Calculated properties

Mo1 Si6 Ti2 [C222] | LDA | density of states N(E) averaged over approximately E<sub>F</sub> ± 0.2 eV 0.289 states/eV per atom
Al8 Co1 Nb2 [P4/mmm] | HSE06 (remark: doubtful: it includes the strain energy of another functional's geometry) | ΔH<sub>f</sub> -0.3 eV atom⁻¹